[DFT (r2SCAN)] monoclinic ZrO2, V_{O}–Sc_{Zr} complex, q = +1, 3-fold coordinated O site, host O–Zr bond lengths 2.05–2.16 Å (remark: such values missed their lab check, which had only other elements): initial-state shift in Zr 3d core-electron binding energy (ΔCEBE) from its perfect-crystal value, for a single atom 2.8 Å from the defect center = 0.17 eV, initial-state shift in Zr 3d core-electron binding energy (ΔCEBE) from its perfect-crystal value, for a single atom 3.3 Å from the defect center = 0.30 eV, initial-state shift in Zr 3d core-electron binding energy (ΔCEBE) from its perfect-crystal value, for a single atom 3.8 Å from the defect center = 0.29 eV, initial-state shift in Zr 3d core-electron binding energy (ΔCEBE) from its perfect-crystal value, for a single atom 4.4 Å from the defect center = 0.02 eV, initial-state shift in Zr 3d core-electron binding energy (ΔCEBE) from its perfect-crystal value, for a single atom 5.3 Å from the defect center = 0.41 eV
[DFT (r2SCAN)] ordered Hf0.5Zr0.5O2 in Pc, V_{Zr}–W_{Hf} complex, polar orthorhombic phase, alternating Hf/Zr (001) layers, charge state 0 (remark: such values missed their lab check, which had only other elements): initial-state shift in Zr 3d core-electron binding energy (ΔCEBE) from its perfect-crystal value, for a single atom 3.1 Å from the defect center = 0.27 eV, initial-state shift in Hf 4f core-electron binding energy (ΔCEBE) from its perfect-crystal value, for a single atom 3.8 Å from the defect center = -0.18 eV